DFT results

Compound; Symmetry; Functional; Remark; ΔE_mix vs. R3m KNbS3 and R3m NaNbS3 [meV atom⁻¹]
trigonal K2 Na1 Nb3 S9; P3m1, #156; GGA-PBE; doubtful: the cell and its end members may not have kept one structure; 0.706